At the r2SCAN+D4 level, Y2ScC2 (P-3m1) shows a bulk modulus of 61 GPa.
At the r2SCAN level, LuHf3Be4Ge4 (P-6m2) shows a resistivity at 300 K of a square wire 8 nm wide in r2SCAN of 36.8 μΩ cm.